When the recoil ejection of O from the surface of fluorinated bixbyite Y2O3(111), with 9.3 F per nm² (10.97 eV O recoil perpendicular to and away from the surface, site 0.35 Å below the outermost atom, 3 O–Y surface bonds, cell area 1.94 nm², 0 K, one run) is calculated with r2SCAN molecular dynamics, the magnetisation integrated within the O's atomic spheres at t = 50.41 fs is 1.08 Bohr magnetons and the magnetisation integrated within the O's atomic spheres at t = 62.06 fs is 1.13 Bohr magnetons.